{"formula": "a free-standing (001) film of 6 cation layers cut from monoclinic (P21/c) ZrO2", "case": "2×1 cell, bare, doped with 2 Gd for Zr and 1 O vacancy per 54 Å² cell, dopants in the outermost cation layer", "xc": "LDA on r2SCAN+rVV10 geometries", "remark": "the same calculation in r2SCAN+rVV10 missed its lab check; includes the doped film's leaving its phase with the dopants in the middle", "energy change on dopant segregation from the film center (negative if energetically preferred) [eV per Gd]": -0.289}